- tetragonal CeBiTe (P4/nmm), -1.5% biaxial strain in the (100) plane: r2SCAN (remark: doubtful: the cells may be in different spin or electronic states, so their differences needn't come from the stated change) net spin moment 0.3 μB per atom
- rhombohedral Li3MoO3Cl3 (R3): WC (remark: doubtful: it includes the strain energy of another functional's geometry) formation energy from the elements -1.8 eV atom⁻¹